Compound & System & Method & Remark & O K-edge absorption onset shift relative to the same atom without the defect [eV] & Defect-induced shift of the same atom's O K-edge absorption centroid [eV] \\
\hline
amorphous oxide with a metal composition of In:Ga:Zn = 1:4:1 & O atom (of a hydroxyl; neighbours In at 2.16 Å (which has 6 O), In at 2.45 Å (6 O); H at 0.970 Å; 0.97 Å from the defect) at interstitial H (charge +1; as a hydroxyl; nearest metals In at 2.5 Å, In at 2.7 Å, Ga at 3.0 Å, In at 3.2 Å and In at 3.3 Å) & LAK with a full core hole on r2SCAN geometries & such values missed their lab check; a learned potential made the glass & 1.71 & 0.24 \\
low-density amorphous InGaZnO$_{4}$ (4.75 g/cm³) & O atom (of a hydroxyl; neighbours Ga at 2.05 Å (which has 5 O), Zn at 2.15 Å (4 O), In at 2.33 Å (5 O); H at 0.972 Å; 0.97 Å from the defect) at interstitial H (charge +1; as a hydroxyl; nearest metals Ga at 2.4 Å, Zn at 2.6 Å, In at 2.7 Å, Ga at 3.2 Å and Zn at 3.3 Å) & r2SCAN with a full core hole & such values missed their lab check; a learned potential made the glass; includes a lasting rearrangement of the glass & 2.37 & 0.91 \\
amorphous In-Zn oxide (In:Zn = 1:5) & O atom (neighbours Zn at 1.92 Å (which has 4 O), Zn at 1.95 Å (3 O), Zn at 2.04 Å (4 O), Zn at 2.08 Å (4 O); 3.32 Å from the defect) at an O vacancy (charge 0; the missing O was bonded to 1 In and 3 Zn; nearest metals Zn at 1.7 Å, In at 1.8 Å, Zn at 2.1 Å, Zn at 2.2 Å and Zn at 3.2 Å) & r2SCAN with half a core hole & such values missed their lab check; a learned potential made the glass; includes a lasting rearrangement of the glass & -0.55 & 0.11 \\
amorphous indium-gallium oxide (1:2 In:Ga) & O atom (of a hydroxyl; neighbours Ga at 1.85 Å (which has 4 O), In at 2.20 Å (6 O); H at 1.003 Å; 1.0 Å from the defect) at interstitial H (charge +1; as a hydroxyl; nearest metals Ga at 2.4 Å, Ga at 2.5 Å, In at 2.6 Å, Ga at 2.9 Å and In at 3.3 Å) & r2SCAN with half a core hole & such values missed their lab check; a learned potential made the glass; includes a lasting rearrangement of the glass & 0.81 & 0.86 \\
amorphous indium-gallium oxide (1:5 In:Ga) & O atom (neighbours Ga at 1.87 Å (which has 4 O), Ga at 1.93 Å (4 O), Ga at 1.95 Å (5 O); 2.26 Å from the defect) at an O vacancy (charge 0; the missing O was bonded to 1 In and 2 Ga; nearest metals Ga at 1.6 Å, Ga at 2.1 Å, In at 2.2 Å, Ga at 3.0 Å and Ga at 3.3 Å) & r2SCAN with half a core hole & such values missed their lab check; a learned potential made the glass & -0.29 & 0.25 \\
amorphous indium-gallium oxide (1:1 In:Ga) & O atom (neighbours Ga at 1.89 Å (which has 4 O), Ga at 1.93 Å (4 O), Ga at 1.94 Å (4 O); 2.34 Å from the defect) at an O vacancy (charge 0; the missing O was bonded to 2 In and 2 Ga; nearest metals In at 2.0 Å, Ga at 2.0 Å, Ga at 2.4 Å, In at 2.9 Å and In at 3.4 Å) & r2SCAN with a full core hole & such values missed their lab check; a learned potential made the glass & -0.13 & -0.58 \\
amorphous gallium-zinc oxide (5:1 Ga:Zn) & O atom (neighbours Ga at 1.91 Å (which has 4 O), Ga at 1.93 Å (4 O), Ga at 2.00 Å (4 O); 2.1 Å from the defect) at an O vacancy (charge +2; the missing O was bonded to 3 Ga; nearest metals Ga at 1.9 Å, Ga at 2.8 Å, Ga at 2.9 Å, Ga at 3.1 Å and Ga at 3.6 Å) & r2SCAN with half a core hole & such values missed their lab check; a learned potential made the glass; includes a lasting rearrangement of the glass & 0.85 & -0.13 \\
amorphous gallium-zinc oxide (1:5 Ga:Zn) & O atom (of a hydroxyl; neighbours Zn at 1.97 Å (which has 4 O), Zn at 1.98 Å (4 O), Zn at 2.46 Å (5 O); H at 0.971 Å; 0.97 Å from the defect) at interstitial H (charge +1; as a hydroxyl; nearest metals Zn at 2.3 Å, Zn at 2.3 Å, Zn at 2.5 Å, Zn at 2.6 Å and Zn at 2.6 Å) & r2SCAN with a full core hole & such values missed their lab check; a learned potential made the glass & 1.52 & 0.82 \\
amorphous oxide with a metal composition of In:Ga:Zn = 2:1:3 & O atom (neighbours Ga at 1.92 Å (which has 4 O), In at 2.19 Å (6 O), In at 2.21 Å (5 O), In at 2.43 Å (6 O); 2.69 Å from the defect) at an O vacancy (charge +2; the missing O was bonded to 3 In and 1 Zn; nearest metals In at 2.2 Å, Zn at 2.4 Å, In at 2.4 Å, In at 2.5 Å and Zn at 2.8 Å) & r2SCAN with half a core hole & such values missed their lab check; a learned potential made the glass & 0.01 & -0.52 \\
amorphous In-Ga-Zn oxide (In:Ga:Zn = 2:1:2) & O atom (neighbours Ga at 1.85 Å (which has 4 O), Zn at 2.04 Å (4 O), In at 2.07 Å (5 O); 1.38 Å from the defect) at an O vacancy (charge +2; the missing O was bonded to 2 In and 1 Ga; nearest metals Ga at 2.0 Å, In at 2.4 Å, In at 2.4 Å, Zn at 3.1 Å and Ga at 3.3 Å) & r2SCAN with a full core hole & such values missed their lab check; a learned potential made the glass & -0.12 & 0.54 \\